DFT results

formula & space group & case & functional & remark & magnesium-25 hyperfine interaction along the principal axis of weakest coupling [MHz] & ²⁵Mg A-tensor eigenvalue ranked second by absolute value [MHz] & principal value of A(²⁵Mg) with the greatest magnitude [MHz] \\
\hline
cubic MgO & Fm$\bar{3}$m & magnesium–oxygen divacancy, charge +1, spin 1/2, about C4v symmetry, nucleus: Mg with 6 O at 2.06 to 2.15 Å, 2.15 Å from the atom with the most spin, mean of 4 alike & HSE06 & the isotropic part lacks core polarization & 1.60 & 2.29 & 2.34 \\